{"formula": "ZrS2", "sg": "P-3m1", "case": "cleavage on the (10-10) plane, 1T polytype, cut between atomic planes 1.06 Å apart, with S outermost on both sides", "xc": "r2SCAN+rVV10", "density of broken bonds [per nm²]": 9.3, "longitudinal elastic stiffness along the plane's normal [GPa]": 143}
{"formula": "hydroxylated α-cristobalite SiO₂(101) (single silanols, 4.9 OH/nm²)", "case": "reaction O-SiCl3* + H2 → O-SiHCl2* + HCl (co-reactant's ligand exchange; following O-H* + SiCl4 → O-SiCl3* + HCl; the grafted Si is bonded to one O of the surface), 1.63 nm² cell", "xc": "HSE06-D3(BJ)//r2SCAN+rVV10", "remark": "r2SCAN+rVV10 missed its lab check on barriers", "activation barrier (from the adsorbed state) [eV]": 2.21, "transition-state energy (relative to the separated reactants) [eV]": 2.12, "reverse barrier (from the adsorbed products) [eV]": 1.54, "overall barrier (largest rise from any state to a later one, desorption included) [eV]": 2.21}